1. Ti$_{5}$Si$_{3}$ (P6$_{3}$/mcm), He$_\text{i}$ center, He partial pressure 1 bar, compound phases not considered: DFT (r2SCAN) (remark: not checked against measurements) base-10 logarithm of the solid solubility of helium at 100 °C in atoms per matrix atom -38.0, base-10 logarithm of the solid solubility of helium at 400 °C in atoms per matrix atom -24.2, base-10 logarithm of the solid solubility of helium at 800 °C in atoms per matrix atom -17.7